Q: What does DFT-r2SCAN give for holmium vanadate in P2_1/c, No. 14?
A: The modulus of rigidity (G) is 50 GPa and the Young's modulus (Y) is 132 GPa.

Q: What does r2SCAN+rVV10 give for CdGa6GeAs8 in F-43m?
A: The theoretical bandgap is 0.00 eV.

Q: What does DFT-r2SCAN give for YCo in I41/amd?
A: The bulk modulus B is 74 GPa.

Q: What does DFT-r2SCAN give for NbVCo in Imma?
A: The density ρ is 8.15 g cm⁻³, the energy above the convex hull of competing phases is 20 meV per atom, the cohesive energy is 5.39 eV per atom and the DOS at EF is 0.96 per eV per atom.

Q: What does r2SCAN+U give for Cu5FeSc4Al2O13 in P-6m2?
A: The maximum atomic magnetic moment μ_max is 3.66 μB, the magnetisation μ0M is 0.00 T and the energy by which FM order is favored over the best competing order is -334 meV per magnetic atom.

Q: What does r2SCAN+rVV10 give for Fe8NbZr2Sc(211) surface in P-4m2, No. 115?
A: The surface formation energy is 2.69 J m-2.

Q: What does PBEsol+DMFT at 600 K with a fixed double counting, paramagnetic give for FeTi15C16 in Im-3m, No. 229 (double counting: fixed, bands: pbesol, kelvin: 600)?
A: The DMFT gap in the paramagnetic phase is 0.0 eV, the mass renormalisation factor within DMFT is 1.83, the coefficient of the T-linear electronic heat capacity per formula unit in DMFT is 70.7 mJ/(mol K²), the largest long-lived local moment along one axis in paramagnetic DMFT is 1.23 μB and the max. local √⟨m_z²⟩ (DMFT) is 1.98 μB.

Task: estimate the G₀W₀@HSE06 with spin-orbit coupling result for chalcopyrite cadmium tin diarsenide (start: HSE06).
Answer: G0W0 class margin 0.22 eV and signed inversion gap at the G0W0 level (negative when bands are inverted) 0.22 eV

Q: What does DFT-HSE06 give for aluminum orthoarsenate in Cmmm, No. 65?
A: The theoretical smallest direct band-gap energy Eg,dir is 3.62 eV.

Task: estimate the DFT-r2SCAN result for Fe2ZnS4 in Pmn2_1, No. 31.
Answer: modulus of rigidity (G) 21 GPa and Young's modulus (Y) 53 GPa

Task: estimate the DFT-r2SCAN result for Mg2Hf2VN5 in C2/m.
Answer: volume 10.7 A^3/atom

Task: estimate the DFT-r2SCAN result for Ca4O3 in P4/nmm, No. 129.
Answer: formation energy per atom -2.72 eV per atom